## rhombohedral Co1 Cu1 Pt2 [#166]
r²SCAN results
atomic volume: 13.6 Å^3/atom

## orthorhombic Cd1 S1 Se1 Zn1 [#29]
r2SCAN+rVV10 results
atomic volume: 23.6 Å^3/atom

## TaGeSb [P4/nmm]
r²SCAN results
atomic volume: 19.1 Å^3/atom

## LaRh [P63/mmc]
r²SCAN results
atomic volume: 29.4 Å^3/atom